DFT results

1. PdZr5 in P4/mmm: r2SCAN (ρλ)_max (worst transport axis) 22.0 ×10⁻¹⁶ Ω m²
2. Np3PaRb4O12 in C2/m: r²SCAN shifted to the HSE06 gap refractive index extrapolated to infinite wavelength 2.00, ε∞ 4.00, RI at 589 nm 2.05, long-wavelength birefringence 0.041, birefringence (λ = 589 nm) 0.073, Abbe number 22
3. Os2OBr8 in C2/m: r²SCAN+rVV10 hole effective mass at 8° from the c* axis 0.78 m_0, mh* along b 2.2 m_0, hole effective mass at 8° from the a axis 3.5 m_0
4. AuFr3Po in P63/m: r²SCAN+rVV10 formation energy from the elements -0.7 eV/atom
5. W2CuSrO8 in P-1: r2SCAN VB1–VB2 splitting in the spin channel of the VBM 0.22 eV
6. InPd8Sb2 in C2/m: r2SCAN imaginary part of the dielectric constant due to interband transitions at 0.5 eV 100, imaginary part of the dielectric constant due to interband transitions at 0.75 eV 45, imaginary part of the dielectric constant due to interband transitions at 1 eV 27, imaginary part of the dielectric constant due to interband transitions at 1.25 eV 25, imaginary part of the dielectric constant due to interband transitions at 1.5 eV 24, imaginary part of the dielectric constant due to interband transitions at 2 eV 18
7. Pt2Rh8Cr in C2/m: r2SCAN magnitude of the Cr spin magnetic moment with spin-orbit coupling 2.51 μB, magnitude of the Rh spin magnetic moment with spin-orbit coupling 0.28 μB, total ms (with SOC) 0.27 μB per formula unit
8. orthorhombic lanthanum gallate in Pnma: r2SCAN mean Bader charge on lanthanum atoms 2.16 e, mean Bader charge on gallium atoms 2.00 e, mean Bader charge on oxygen atoms -1.39 e
9. Co5Mn3 in Cmmm: r2SCAN elastic tensor component C11 306 GPa, elastic tensor component C12 136 GPa, elastic tensor component C13 138 GPa, elastic tensor component C22 356 GPa, elastic tensor component C23 84.5 GPa, elastic tensor component C33 360 GPa
10. NbRhIn in Immm: r2SCAN In 5p electron count per atom (filled states) 2.2, In 5p-band center vs. EF (occupied states) -3.37 eV
11. Au4Sr5Ba in C2/m: r2SCAN average volume per atom 34 A^3/atom
12. HfY5As6 in C2/m: r2SCAN average Bader volume per Y atom 15.4 Å^3, average Bader volume per Hf atom 14.9 Å^3, average Bader volume per As atom 31.9 Å^3
13. CsPtSn2 in Cmcm: r2SCAN Fermi-level DOS projected onto Pt 5d orbitals (per eV per Pt atom) 0.28, Fermi-level DOS projected onto Sn 5s orbitals (per eV per Sn atom) 0.045, Fermi-level DOS projected onto Sn 5p orbitals (per eV per Sn atom) 0.60
14. Ni5PdPt6 in Cmmm: r2SCAN Fermi-level DOS projected onto Ni 3d orbitals (per eV per Ni atom) 1.13, Fermi-level DOS projected onto Pd 4d orbitals (per eV per Pd atom) 0.65, Fermi-level DOS projected onto Pt 5d orbitals (per eV per Pt atom) 0.56
15. Cr4As3P in Pmm2: r2SCAN largest sphere-integrated spin magnetic moment 2.74 μB, relative energy of the lowest-lying non-altermagnetic spin structure (lowest altermagnet taken as zero) -4.7 meV per magnetic atom
16. Cr5P3 in P63/mcm: r2SCAN relative change in magnetic moment per unit volumetric strain, (dM/M)/(dV/V) 3.34, incompressibility K 115 GPa